Simulation summary

## ZrTi5O6 (No. 189)
DFT-HSE06 results
theoretical energy gap: 0.0 eV

## SrPdZn (P-6m2)
DFT-HSE06 results
Debye temperature (elastic): 205.3 K

## RaZrO3 (Pm-3m)
DFT (LDA) results
formation energy: -3.7 eV atom⁻¹

## Ba2MgO3 (P-3m1)
MACE-MPA-0 (machine-learned potential) results
remark: doubtful: the cell is unstable against strain in DFT
elastic stiffness coefficient c11: 69.77 GPa
elastic stiffness coefficient c12: 95.84 GPa
elastic stiffness coefficient c13: 47.26 GPa
elastic stiffness coefficient c33: 144.3 GPa
elastic stiffness coefficient c44: 41.90 GPa

## HfTiSnPtSe8 (No. 10)
rVV10 results
formation energy: -0.7 eV atom⁻¹

## ZnPSe2S (No. 2)
HSE06+D3(BJ) results
remark: without LO-TO splitting
maximum zone-center phonon frequency (no LO-TO splitting): 575 cm^-1

## Rb2NaRhH6 (P-3m1)
MACE-MPA-0 (machine-learned potential) results
bulk modulus B: 15 GPa

## Rb2NaAuO (No. 123)
DFT-HSE06 results
volume per atom: 29 Å3/atom

## HfZrS3Te (No. 156), under biaxial strain of +1.5% in the (0001) plane
rVV10 results
DOS near E_F (about ±0.2 eV): 0.235 states/eV per atom
elastic strain energy: 3.959 meV atom⁻¹
average in-plane stress (σ_xx + σ_yy)/2 (tensile > 0): 1.768 GPa

## Si2SeO3 (No. 5)
rSCAN results
remark: doubtful: it includes the strain energy of another functional's geometry
formation energy: -2.3 eV atom⁻¹

## LaHBr2 (P63/mmc)
rVV10 results
formation energy: -1.8 eV atom⁻¹

## CsBr (P63/mmc)
DFT-r2SCAN results
lowest optical-branch frequency at the BZ center (negative for an imaginary mode): 41.12 cm^-1

## CsKBr2 (No. 166), P = 1 GPa
DFT-PBEsol results
theoretical smallest valence-to-conduction band gap at the same k-point: 4.404 eV

## Ag2CO3 (P21/m), +0.75% biaxial strain in the (010) plane
DFT-HSE06 results
remark: without LO-TO splitting
maximum zone-center phonon frequency (no LO-TO splitting): 1559 cm^-1

## GeBi4Te7 (No. 164), -2.4% [11-20] uniaxial strain, lateral dimensions fixed
rVV10 results
remark: without LO-TO splitting
maximum zone-center phonon frequency (no LO-TO splitting): 143 cm^-1

## LiBa2CuO4 (No. 123)
optB88-vdW results
bulk modulus B: 88 GPa

## Mn2SnS4 (No. 65), [010], [100] shear strain component = +2.25%
DFT-HSE06 results
net magnetic moment μ: 0.0 Bohr magnetons per atom

## IrPtAl2 (Pmmm)
DFT-r2SCAN results
volume per atom: 14 Å3/atom

## CdZnPb2As4 (No. 82)
DFT-r2SCAN results
volume per atom: 28 Å3/atom

## TaPd6Zn (No. 123)
MACE-MPA-0 (machine-learned potential) results
lowest optical-branch frequency at the BZ center (negative for an imaginary mode): 93.46 cm^-1

## α-HgS, [0001] axis strained uniaxially by -0.75%
GW (G₀W₀@HSE06) results
theoretical energy gap: 2.6 eV
experimental value: unstrained HgS (red HgS, P3121): band gap 2.1 eV

## CsAg2Br3 (No. 71), with the lattice vectors of CsAg2Cl3
DFT-HSE06 results
remark: without LO-TO splitting
maximum zone-center phonon frequency (no LO-TO splitting): 178 cm^-1

## Pd4AuIn (C2/m), at 12 GPa
DFT-PBEsol results
DOS near E_F (about ±0.2 eV): 0.454 states/eV per atom

## Ba2TcH7 (Cm)
HISS+SOC results
volume per atom: 14 Å3/atom